Computed values

Formula & Symmetry & lab value & Method & Result \\
\hline
cubic ZrC (100) & - & ZrC (Fm-3m): mean surface energy 0.9 J/m² & DFT (LDA) & surface energy γ 1.96 J/m² \\
Sr$_4$BiAsO & No. 107 & - & DFT-HSE06 & calculated bandgap energy 1.66 eV \\
Ti$_3$Al$_2$O & No. 213 & - & DFT-r2SCAN & E$_f$ -1.29 eV atom⁻¹ \\
CuMnVO$_4$ & No. 63 & - & r2SCAN+U & E$_f$ -1.93 eV atom⁻¹ \\